Simulation summary

SCAN predicts that MoSe₂TaTe₂ (P3m1) has a density of states within about 0.4 eV of the Fermi energy of 0.399 states/eV per atom.